Calculated properties

PBEsol on HSE06 geometries predicts that the complex formed by a Mg-on-Ga substitution and H in an interstitial position in cubic AsGa (charge -1, spin 1/2, about Cs symmetry, nucleus: Ga with 4 As at 2.46 to 2.57 Å, 4.21 Å from the atom with the most spin) (remark: this charge is never the stable one; not fully relaxed) has a spin density integrated over the atom's Voronoi cell of 0.159 electrons.

r2SCAN gives OZn (P6_3mc, #186) (B4 structure, biaxial tension with ε_xx = ε_yy and σ_zz = 0, z ⊥ (0001)) a mean in-plane true stress σ_∥ (biaxial ε = 0.8%) of 1.83 GPa, a mean in-plane true stress σ_∥ (biaxial ε = 2%) of 4.23 GPa, a mean in-plane true stress σ_∥ (biaxial ε = 4%) of 7.86 GPa, a mean in-plane true stress σ_∥ (biaxial ε = 5%) of 9.33 GPa, a mean in-plane true stress σ_∥ (biaxial ε = 5.5%) of 9.83 GPa and a mean in-plane true stress σ_∥ (biaxial ε = 6%) of 10.2 GPa.

HSE06-D3(BJ)//r2SCAN+rVV10 predicts that the etch step (*Si)2(*SiF)SiF + Cl2(g) → (*Si)2SiClF + *SiClF (Cl2 breaking the Si-Si dimer bond) on fluorine-passivated Si(100)-2×1 surface with one fluorine atom on each dimer atom (periodic slab with a lateral area of 1.18 nm²) (remark: not checked against measurements) has a reactant adsorption energy (negative if bound) of -0.21 eV.

PBEsol on r2SCAN geometries predicts that the recoil ejection of ZrCl from the surface of monoclinic ZrO2(-111), starting from the bare surface, with 2 Cl put in place of O at 3.0 per nm² (kick along the outward surface normal applied to ZrCl as a unit, bridging ligands included, 4 Zr-O, 1 Zr-Cl and 1 Cl-Zr surface bonds, Zr 2.35 Å beneath the topmost atom, 1.33 nm² supercell, T = 0 K) (remark: not checked against measurements) has an unrelaxed removal energy of neutral ZrCl (all atoms fixed) of 19.08 eV.

r2SCAN gives an O atom (bonded to 3 In and 1 Zn; 3.06 Å from the defect) at interstitial H (charge -1; as H on metal; nearest metals In at 1.8 Å, In at 1.8 Å, In at 3.2 Å, In at 3.5 Å and In at 3.6 Å) in indium zinc oxide (amorphous, 2 In per 1 Zn) (remark: such values missed their lab check; a learned potential made the glass; usually not the lowest form at this charge; includes a lasting rearrangement of the glass) a NQCC C_Q for ¹⁷O of 3.51 MHz and a quadrupolar asymmetry of 0.57.

RPBE//r2SCAN+rVV10 predicts that the reaction Cl* + SiH3* → SiH3Cl (ligand's removal by a reducing agent's fragment; following SiH3Cl → SiH3* + Cl*; the grafted Si is bonded to three Cu of the surface) on adsorbate-free Cu(111) (0.88 nm² slab cell) (remark: not checked against measurements; a higher saddle may lie on the way; a lower path may exist) has an overall energy barrier including desorption (largest rise from any state to a later one) of 0.91 eV.

rev-vdW-DF2 on r2SCAN+rVV10 geometries gives the reaction In-O + H2 → In-H + H-O of one molecule with one In-O bond in InGaZnO4 (amorphous) (a single bond of length 2.2 Å selected for low TS energy, target In bound to 5 O, departing O bound to 2 Zn plus 2 In at 103°, 104° and 105° from the bond) (remark: not checked against measurements; a learned potential made the glass; other bonds change too; the search is unsure in glasses with a metal; includes a lasting rearrangement of the glass) an encounter complex energy relative to the infinitely separated molecule and glass of 1.03 eV.

HSE06 on r2SCAN geometries predicts that an O atom (bonded to 1 In and 2 Ga; 3.89 Å from the defect) at interstitial H (charge +1; as a hydroxyl; nearest metals Zn at 2.5 Å, Zn at 2.5 Å, Ga at 2.5 Å, In at 2.7 Å and In at 3.2 Å) in a-InGaZnO (In:Ga:Zn = 2:1:2) (remark: such values missed their lab check; a learned potential made the glass) has a NQCC C_Q for ¹⁷O of 5.87 MHz.

HSE06 gives an N vacancy near the interface of pseudomorphic Al0.5Ga0.5N on GaN(0001) (3.6 Å into GaN from interface 2, N-face GaN (000-1) / Al0.5Ga0.5N, 4-fold Ga coordination) (remark: one site in one model) a total spin magnetisation in charge state 0 of 1 μ_B, a minimum gallium–gallium separation across the vacancy in the 0 charge state of 2.92 angstrom and a Hirshfeld spin on the main spin-bearing atom, Ga, q = 0 of 0.16 μ_B.

HSE06 ΔSCF on r2SCAN+rVV10 geometries predicts that an N atom (in C8H25HfN4; bonded to 2 C and Hf; one of 3 alike) of reacted Hf(NMe2)4 (turned into C8H25HfN4 (with H from the slab, on N and O)) on aminated monoclinic HfO2(001), with 3.8 bridging NH2 and 3.8 bridging OH per nm² (coverage 0.95 per nm²) (remark: not checked against measurements; the surface is metastable, as it has a lower form; other products may be lower) has a N 1s core-electron binding energy shift (ΔCEBE) relative to N coordinated by 2 C and one Hf in the free TDMAH molecule of -0.91 eV.

harmonic transition-state theory on RPBE//rev-vdW-DF2 gives the reaction MoCp(CO)2(NO)* → Mo(CO)2(NO)* + (Cp)* on Mo(321) precovered with 10.8 H per nm² (simulation cell of 1.67 nm² in the surface plane) (remark: the barrier may be far too high, as the path may not begin at the reactant's lowest pose; only an estimate, as no saddle converged; may be too fast, as any rise to the separated fragments isn't counted) a log10(reaction probability per collision from the gas) at 300 °C, site blocking by the layer ignored of -17.7.

HSE06 ΔSCF on r2SCAN+rVV10 geometries predicts that a surface Ti atom (bonded to 5 O, and to C of the adsorbate; 0.4 Å below the adsorbate-free surface's top heavy atom; one of 2 alike) beside the adsorbed product of the step AlMe2* → AlMe* + Me* (earlier: AlMe3 monomer dissociates at its bond to Me) on bare TiO2 anatase (101) surface (θ = 0.86 nm⁻²) (remark: its lab check passed, but had no case like this; its calibration, in a metal, may not carry over; the product may have lower forms; less sure for a transition metal in a compound) has a Ti 2p3/2 core ionization energy (relative to the vacuum level of the surface with no adsorbate, calibrated using one experimental peak) of 462.81 eV.

BEEF-vdW + harmonic transition-state theory on rescaled rev-vdW-DF2 geometries and vibrations predicts that inward diffusion of B at the W(100) surface (1.2 B atoms/nm², from its most stable site up to 2.15 Å deep to that 2.15 to 4.3 Å deep) (remark: not checked against measurements; a host atom moved far off its site; a lower route may have been missed) has a log10 k (k in s⁻¹) at 200 °C of -22.7, a log10 k (k in s⁻¹) at 300 °C of -16.5 and a log10 k (k in s⁻¹) at 400 °C of -12.2.

r2SCAN predicts that an O vacancy near the interface in ZrO2/SiO2/Si(001) (0.4 Å into a-SiO2 from interface 3, where SiO2 meets ZrO2 (second interface), neighbours: 1 Si, 2 Zr) (remark: one site in one model; shallow levels aren't counted) has a thermodynamically stable charge state across the entire band gap of Si of 0.00 e.

rev-vdW-DF2 gives the band of the Ti-N stretch of N bonded to Mo and five Ti (one mode per cell) at the reacting site after the step MoO2Cl2 → MoO2Cl* + Cl* on bare TiN(100) (1.2 nm² cell) (remark: not checked against measurements; the product may have lower forms) a surface-normal component of the infrared intensity per cell of 1.8 km/mol.

LAK on r2SCAN geometries predicts that an H atom (of a hydroxyl; nearest O at 0.994 and 1.68 Å; its O has Ga at 1.97 Å (which has 4 O), In at 2.16 Å (5 O), Zn at 2.35 Å (5 O)) at interstitial H (charge +1; as a hydroxyl; nearest metals Ga at 2.3 Å, In at 2.5 Å, Ga at 2.8 Å, In at 2.9 Å and Zn at 3.0 Å) in a-InGaZnO (In:Ga:Zn = 5:1:3) (remark: such values missed their lab check, which had only other elements; a learned potential made the glass; includes a lasting rearrangement of the glass) has a ²H QCC (C_Q) of 0.208 MHz and a quadrupolar asymmetry of 0.11.